{"compound": "C3AsN3F8", "space_group": "No. 15", "method": "r²SCAN+rVV10", "mean atomic volume [Å^3/atom]": 12.5}
{"compound": "Cu5S4", "space_group": "No. 194", "method": "r²SCAN", "mean atomic volume [Å^3/atom]": 16.7}